Relaxed structures from a DFT study of one Sr atom on free-standing monolayer 1H-MoS2 with a 21.8° tilt boundary of pentagons and heptagons, with S-S bonds

They can include metastable forms and reference structures, such as a clean host or a free molecule. Learned potentials proposed many of the starting structures, and made any amorphous part.

A slab (Mo40S80Sr), relaxed in r2SCAN+rVV10:
121
Lattice="16.932 0 0 0 20.971 0 0 0 17" pbc="T T F"
S 6.658 1.048 5.915
S 2.367 8.208 5.934
S 10.823 8.199 5.929
S 5.458 9.046 5.901
S 13.918 9.039 5.889
S 5.447 11.933 5.909
S 13.904 11.919 5.892
S 10.798 12.761 5.934
S 6.632 19.92 5.928
S 3.736 0.017 5.976
S 15.152 1.034 5.965
S 9.721 1.771 6.039
S 4.214 3.067 5.957
S 12.692 3.05 5.959
S 7.286 4.018 5.977
S 15.746 4.038 5.984
S 1.809 5.027 5.974
S 10.272 5.005 5.971
S 4.819 6.07 5.979
S 13.275 6.067 5.97
S 7.924 7.178 5.987
S 16.388 7.189 5.98
S 8.39 10.485 6.002
S 16.863 10.479 5.997
S 2.36 12.774 5.952
S 7.896 13.795 5.999
S 16.378 13.759 5.992
S 4.787 14.908 6.004
S 13.232 14.88 5.979
S 1.784 15.957 6
S 10.233 15.964 5.987
S 7.247 16.95 5.992
S 15.705 16.891 6.006
S 4.169 17.917 5.973
S 12.644 17.901 5.966
S 15.115 19.876 5.973
S 12.22 20.969 5.995
S 1.253 1.807 6.058
S 1.193 19.24 6.116
S 9.692 19.205 6.054
Mo 7.923 2.301 7.546
Mo 10.899 3.286 7.542
Mo 5.452 4.378 7.535
Mo 13.91 4.389 7.535
Mo 0.031 5.44 7.526
Mo 8.496 5.412 7.526
Mo 2.987 6.42 7.524
Mo 11.447 6.409 7.519
Mo 6.093 7.398 7.518
Mo 14.552 7.398 7.511
Mo 0.604 8.673 7.511
Mo 9.07 8.67 7.513
Mo 3.752 9.328 7.514
Mo 12.212 9.32 7.502
Mo 6.487 10.487 7.517
Mo 14.948 10.481 7.504
Mo 3.746 11.643 7.524
Mo 12.197 11.636 7.503
Mo 0.601 12.277 7.521
Mo 9.05 12.295 7.519
Mo 6.071 13.576 7.535
Mo 14.532 13.557 7.517
Mo 11.406 14.545 7.528
Mo 0.012 15.501 7.543
Mo 8.461 15.558 7.542
Mo 13.848 16.552 7.546
Mo 10.463 0.009 7.565
Mo 2.019 0.079 7.573
Mo 4.838 1.425 7.555
Mo 13.312 1.419 7.568
Mo 16.376 2.338 7.569
Mo 2.432 3.317 7.552
Mo 2.962 14.558 7.556
Mo 5.415 16.604 7.556
Mo 2.399 17.679 7.569
Mo 10.863 17.682 7.56
Mo 16.307 18.582 7.6
Mo 7.891 18.663 7.558
Mo 13.279 19.528 7.572
Mo 4.806 19.561 7.564
S 16.383 7.206 9.049
S 8.392 10.479 9.028
S 16.852 10.47 9.025
S 1.249 19.248 9.049
S 12.212 0.006 9.146
S 1.259 1.833 9.077
S 9.718 1.793 9.064
S 4.225 3.088 9.137
S 12.683 3.083 9.137
S 7.289 4.036 9.093
S 15.745 4.085 9.097
S 10.272 5.027 9.085
S 1.804 5.055 9.092
S 4.819 6.086 9.071
S 13.274 6.091 9.07
S 7.925 7.19 9.05
S 2.362 8.221 9.097
S 10.827 8.213 9.091
S 5.456 9.046 9.129
S 13.914 9.045 9.119
S 5.449 11.917 9.14
S 13.899 11.904 9.121
S 2.352 12.739 9.113
S 10.804 12.737 9.096
S 16.367 13.726 9.058
S 7.904 13.775 9.063
S 13.224 14.845 9.076
S 4.8 14.888 9.093
S 1.772 15.938 9.121
S 10.235 15.935 9.099
S 15.673 16.799 9.106
S 7.255 16.936 9.111
S 9.688 19.198 9.069
S 15.119 19.927 9.122
S 3.758 0.032 9.152
S 6.668 1.057 9.185
S 15.15 1.152 9.202
S 4.189 17.907 9.153
S 12.643 17.88 9.156
S 6.643 19.925 9.187
Sr 16.504 18.502 11.111

A slab (Mo40S80Sr), relaxed in r2SCAN+rVV10:
121
Lattice="16.932 0 0 0 20.971 0 0 0 17" pbc="T T F"
S 15.087 1.048 5.923
S 5.466 9.043 5.92
S 13.925 9.042 5.919
S 5.465 11.928 5.92
S 13.924 11.927 5.918
S 15.084 19.92 5.922
S 3.727 0 6.022
S 12.176 0.001 6
S 6.631 1.05 5.951
S 4.208 3.056 5.984
S 12.654 3.055 5.972
S 7.272 4.022 6.008
S 15.726 4.028 5.993
S 1.802 5.016 5.989
S 10.257 5.008 5.997
S 4.818 6.065 6.006
S 13.269 6.067 6
S 7.926 7.178 6.011
S 16.389 7.18 6.004
S 2.371 8.2 5.957
S 10.831 8.197 5.962
S 8.409 10.485 6.026
S 16.872 10.485 6.02
S 2.369 12.771 5.957
S 10.83 12.773 5.962
S 7.924 13.792 6.011
S 16.387 13.79 6.003
S 4.815 14.905 6.005
S 13.266 14.903 5.999
S 1.8 15.956 5.989
S 10.255 15.963 5.996
S 7.269 16.948 6.007
S 15.723 16.941 5.991
S 4.205 17.915 5.983
S 12.651 17.915 5.971
S 6.628 19.919 5.95
S 1.226 1.777 6.074
S 9.685 1.775 6.061
S 1.222 19.198 6.074
S 9.682 19.198 6.062
Mo 0.024 5.415 7.546
Mo 2.981 6.406 7.545
Mo 11.441 6.401 7.547
Mo 6.094 7.395 7.543
Mo 14.556 7.391 7.537
Mo 0.609 8.67 7.532
Mo 9.073 8.669 7.539
Mo 3.763 9.322 7.53
Mo 12.225 9.321 7.532
Mo 6.5 10.485 7.534
Mo 14.963 10.485 7.53
Mo 3.762 11.648 7.53
Mo 12.224 11.649 7.532
Mo 0.607 12.301 7.532
Mo 9.072 12.301 7.539
Mo 6.093 13.576 7.542
Mo 14.554 13.58 7.536
Mo 2.979 14.565 7.545
Mo 11.439 14.57 7.546
Mo 0.021 15.556 7.545
Mo 1.976 0.002 7.589
Mo 10.431 0.002 7.578
Mo 4.816 1.424 7.596
Mo 13.274 1.417 7.571
Mo 7.897 2.304 7.577
Mo 16.336 2.316 7.555
Mo 2.425 3.31 7.565
Mo 10.873 3.286 7.566
Mo 5.439 4.375 7.568
Mo 13.89 4.372 7.554
Mo 8.489 5.415 7.557
Mo 8.486 15.556 7.556
Mo 5.436 16.595 7.567
Mo 13.887 16.598 7.553
Mo 2.421 17.662 7.564
Mo 10.87 17.686 7.565
Mo 7.894 18.664 7.577
Mo 16.332 18.652 7.555
Mo 4.813 19.546 7.596
Mo 13.271 19.553 7.571
S 8.405 10.486 9.048
S 16.871 10.485 9.041
S 12.181 0 9.149
S 1.206 1.842 9.065
S 9.694 1.787 9.087
S 7.276 4.041 9.125
S 15.724 4.047 9.111
S 1.795 5.045 9.112
S 10.261 5.026 9.116
S 4.814 6.092 9.095
S 13.272 6.083 9.09
S 7.924 7.194 9.08
S 16.388 7.192 9.071
S 2.368 8.217 9.112
S 10.834 8.211 9.116
S 13.926 9.049 9.146
S 5.459 9.052 9.149
S 5.458 11.918 9.149
S 13.924 11.922 9.146
S 2.367 12.754 9.112
S 10.832 12.76 9.115
S 7.922 13.776 9.08
S 16.386 13.778 9.07
S 4.812 14.878 9.095
S 13.269 14.887 9.089
S 1.793 15.927 9.111
S 10.258 15.945 9.115
S 7.273 16.928 9.125
S 15.721 16.921 9.11
S 1.202 19.132 9.064
S 9.69 19.186 9.085
S 3.74 0 9.181
S 6.652 1.054 9.216
S 15.104 1.053 9.212
S 4.204 3.092 9.168
S 12.659 3.073 9.155
S 4.201 17.878 9.168
S 12.655 17.898 9.155
S 6.65 19.914 9.216
S 15.099 19.913 9.211
Sr 1.586 0 11.082

A slab (Mo40S80Sr), relaxed in r2SCAN+rVV10:
121
Lattice="16.932 0 0 0 20.971 0 0 0 17" pbc="T T F"
S 2.361 8.192 6.038
S 10.813 8.194 6.035
S 5.458 9.034 5.995
S 13.913 9.038 5.99
S 5.458 11.936 5.995
S 13.912 11.933 5.99
S 2.36 12.779 6.038
S 10.813 12.777 6.036
S 6.626 1.047 6.104
S 4.188 3.042 6.136
S 12.664 3.049 6.129
S 7.266 4.005 6.133
S 1.797 5 6.123
S 10.253 4.997 6.113
S 4.806 6.048 6.11
S 13.259 6.062 6.102
S 7.915 7.166 6.103
S 16.38 7.185 6.099
S 8.397 10.486 6.097
S 16.861 10.486 6.09
S 7.914 13.805 6.103
S 16.38 13.786 6.099
S 4.806 14.922 6.11
S 13.258 14.909 6.102
S 1.796 15.971 6.123
S 10.252 15.974 6.113
S 7.266 16.965 6.133
S 4.187 17.928 6.136
S 12.663 17.921 6.129
S 6.625 19.922 6.103
S 3.714 0 6.19
S 12.205 0 6.182
S 15.11 1.054 6.157
S 9.696 1.76 6.215
S 15.724 4.029 6.153
S 15.724 16.942 6.154
S 9.695 19.212 6.216
S 15.109 19.916 6.158
S 1.213 1.757 6.295
S 1.212 19.214 6.295
Mo 11.428 6.422 7.644
Mo 6.083 7.397 7.63
Mo 14.541 7.408 7.625
Mo 0.601 8.685 7.612
Mo 9.062 8.674 7.616
Mo 3.751 9.327 7.602
Mo 12.204 9.33 7.6
Mo 6.488 10.485 7.605
Mo 14.948 10.486 7.6
Mo 3.751 11.643 7.602
Mo 12.204 11.641 7.6
Mo 0.6 12.286 7.612
Mo 9.062 12.297 7.617
Mo 6.083 13.573 7.63
Mo 14.541 13.563 7.626
Mo 11.428 14.549 7.645
Mo 10.451 0.001 7.747
Mo 7.901 2.305 7.72
Mo 2.422 3.32 7.732
Mo 10.873 3.296 7.704
Mo 5.435 4.375 7.692
Mo 13.885 4.407 7.694
Mo 8.479 5.417 7.664
Mo 0.019 5.453 7.667
Mo 2.976 6.421 7.651
Mo 2.976 14.55 7.651
Mo 0.018 15.518 7.667
Mo 8.479 15.553 7.665
Mo 5.434 16.595 7.692
Mo 13.884 16.564 7.694
Mo 2.421 17.651 7.732
Mo 10.872 17.676 7.704
Mo 7.9 18.664 7.72
Mo 2.006 0 7.797
Mo 4.815 1.419 7.754
Mo 13.273 1.432 7.756
Mo 16.329 2.376 7.78
Mo 16.328 18.595 7.781
Mo 13.273 19.538 7.757
Mo 4.814 19.551 7.754
S 8.388 10.485 9.124
S 16.851 10.486 9.12
S 9.699 1.8 9.235
S 7.274 4.055 9.25
S 1.793 5.085 9.24
S 10.251 5.055 9.227
S 4.809 6.107 9.201
S 13.251 6.127 9.202
S 7.911 7.209 9.168
S 16.375 7.239 9.166
S 2.359 8.244 9.199
S 10.816 8.238 9.2
S 5.448 9.059 9.224
S 13.905 9.064 9.22
S 5.448 11.912 9.224
S 13.905 11.907 9.22
S 2.358 12.726 9.199
S 10.816 12.733 9.2
S 16.374 13.732 9.166
S 7.911 13.761 9.168
S 13.251 14.844 9.202
S 4.808 14.863 9.202
S 1.792 15.885 9.24
S 10.251 15.916 9.228
S 9.697 19.172 9.235
S 12.194 0 9.335
S 1.255 1.854 9.273
S 4.217 3.105 9.316
S 12.645 3.116 9.307
S 15.719 4.153 9.265
S 15.718 16.818 9.266
S 7.274 16.914 9.251
S 4.216 17.865 9.317
S 12.644 17.855 9.307
S 1.255 19.117 9.273
S 3.763 0 9.362
S 6.661 1.054 9.366
S 15.085 1.211 9.374
S 15.083 19.758 9.375
S 6.66 19.915 9.366
Sr 0.092 -0.001 11.01
